Simulation summary

| Compound | Symmetry | Case | Theory | Remark | net spin moment [μ_B/atom] |
|---|---|---|---|---|---|
| TaVCo10Cu4 | Cmmm | - | BEEF-vdW | doubtful | 0.66 |
| Nd2CN2O2 | P-3m1 | (10-11) facet, 6.2-Å-thick slab | GGA-PBEsol | - | 0.86 |
| intermetallic MnCo3Al4 | P4/mmm | (110) facet, 10.0-Å-thick slab | WC | - | 0.29 |
| intermetallic FePt3Ni2 | P-1 | - | HSE06 | - | 1.09 |
| KOsF6 (potassium hexafluoroosmate(V)) | R-3m | - | r²SCAN | - | 0.38 |
| Fe2NiTe2 (iron nickel telluride) | Ibam | 2D slab, 2-layer-thick film | r2SCAN+rVV10 | - | 1.41 |
| intermetallic Fe2Co3PdPt | Cm | - | AM05 | - | 1.59 |
| zircon-type CrEuO4 | - | (110) facet, 7.7-Å-thick slab | GGA-PBEsol | - | 1.17 |
| HfIrCoAl | I-4m2 | - | vdW-DF2 | - | 0.25 |
| intermetallic Co2NiAl | I-4m2 | (100) facet, 3.6-Å-thick slab | GGA-PBEsol | - | 0.82 |
| BaSr2FeO5 | Immm | (010) surface, 11.7 Å film | HSE06 | - | 0.44 |
| intermetallic VMnRuCo | F-43m | - | optB86b-vdW | - | 1.19 |